Simulation summary

Calculations on tetragonal TiVO4(100) (#119) (7.5 Å thick film) with PBEsol yield a density of states within about 0.2 eV of the Fermi level of 0.395 states/eV per atom, a spin polarisation near the Fermi level of 70.58 % and a largest spin moment on one atom of 1.028 μB.
With HSE06@PBE, we obtain for tetragonal KNa2SbS4(001) (#121) (3.9 Å thick film) an ionization energy of 7.00 eV.
Calculations on tetragonal TiNbLi2 (#123) with r2SCAN (remark: doubtful: the cell and its end members may not have kept one structure) yield an energy of mixing from NbLi and TiLi in the Pm-3m structure of 14.20 meV/atom.
With PBE0@PBE, we obtain for trigonal SnSi4C5 (#156) a calculated widest gap near the Fermi level of 2.496 eV and a calculated gap between filled and empty levels of 2.496 eV.
With PBE, we obtain for cubic Cu3Ni(111) (#221) (4.1 Å thick film) a work function of 4.82 eV.
Calculations on a sheet of SnSSe (P3m1) (2 layers) with LDA (remark: doubtful) yield an electron affinity of 5.72 eV.
With rev-vdW-DF2, we obtain for an isolated sheet of monoclinic HfZrS4 (#12) (1L) a cleavage energy of 0.32 J/m².
With PET-OMat-S (machine-learned potential), we obtain for monoclinic W3Mo2(100) (#12) (6.5 Å thick film) a surface energy of 3.45 J/m².
With r2SCAN+D3(BJ), we obtain for an isolated sheet of monoclinic TiPtSe2Te2 (#6) (1L) (remark: doubtful) a work function of 4.36 eV.
With MACE-MPA-0 (machine-learned potential), we obtain for tetragonal LaSi2NbO8 (#119) a volume of 12.3 Å³ per atom.
Calculations on Ti substituting for Y in YB2C2 (P4/mbm) (1 in 8) with PBE yield a density of states within about 0.4 eV of the Fermi level of 0.178 states/eV per atom.
Calculations on an isolated sheet of 2H-WS2 (1L) with r2SCAN+rVV10 yield a mean distance to the nearest neighbour of 2.408 Å, a height between the outermost atoms of 3.127 Å and a lattice constant a of 3.173 Å.
Calculations on InGa3Sb4 (P-43m) with mBJ yield a calculated band gap of 0.50 eV. Measurements on Ga0.75In0.25Sb (alloy, F-43m) find a band gap of 0.5 eV (polycrystal, 300 K, electrical and optical).
Calculations on neutral oxygen in an interstitial position in h-TiAl2 (36-site supercell) with PBE yield a density of states within about 0.4 eV of the Fermi level of 0.479 states/eV per atom.
Calculations on a neutral carbon antisite on the silicon site (next to 4 Ge) in trigonal Ge5Si2C (#156) (biaxially strained by -0.5% in the (0001) plane (ordered-cell indices), supercell of 32 atoms, chemical potentials of the pure elements) with PET-OMAD-S (machine-learned potential) yield a formation energy of 1.58 eV.
With WC, we obtain for cubic Pt(001) (#225) (15.7 Å thick film) a density of states within about 0.2 eV of the Fermi level of 1.825 states/eV per atom.